{"compound": "Sn5SiC4", "space_group": "Cm", "method": "PBEsol", "mass density [g/cm3]": 6.578, "average nearest-neighbour interatomic distance [Å]": 2.038, "lattice parameter a [Å]": 10.37, "unit-cell edge length b [Å]": 3.491, "cell parameter along the c axis [Å]": 9.852, "conventional unit cell angle β [degrees]": 108.5}
{"compound": "Sr4In6O12S", "space_group": "I-43m, cubic", "method": "r2SCAN", "volume per atom [Å³ per atom]": 22}
{"compound": "Ca6SnSiO2", "space_group": "P4/mmm, tetragonal", "system": "-1.2% isotropic strain within the (110) plane", "method": "r2SCAN", "ε_⊥ (normal to the (110) plane) [%]": 0.557}
{"compound": "TaNbW4", "space_group": "C2/m, monoclinic", "method": "WC", "density of electronic states g(E) within roughly 0.2 eV on either side of the Fermi level [states/eV per atom]": 0.376}